4H-silicon carbide, C-C pair (C_Si–C_Si), most stable geometry for each charge state by hybrid DFT (HSE06) (remark: the pair may not be bound; not checked against measurements) → thermodynamic transition level ε(+1/0) relative to the valence band maximum at a hydrostatic volumetric strain of +1.5% 0.315 eV, (+1/0) charge transition level above the VBM at +2% biaxial strain in the (001) plane 0.496 eV, (+1/0) charge transition level above the VBM at -1% strain under uniaxial stress along [100], most favorable defect orientation 0.154 eV, (+1/0) charge transition level above the VBM at +1% strain under uniaxial stress along [100], most favorable defect orientation 0.321 eV